Simulation summary

At the rev-vdW-DF2 level, solid Mn(C2H12B2N)2 (C2H12B2N has SMILES [BH3-][N+]([BH3-])(C)C) (molecular crystal, space group I-42d, Z = 4 in the primitive cell) (remark: this method missed its lab check on differences between like compounds; probably too high, as the crystal has no thermal expansion or disorder) shows an entropy of sublimation at 298 K and 1 bar of 198 J/(mol K).

At the rev-vdW-DF2 level, solid Os(C5Me5)H5 (molecular lattice, space group P21212, primitive-cell Z = 4) (remark: this method missed its lab check on differences between like compounds; probably too high, as the crystal has no thermal expansion or disorder; a very soft mode may overstate the entropy and pressure) shows an entropy of sublimation at 298 K and 1 bar of 194 J/(mol K).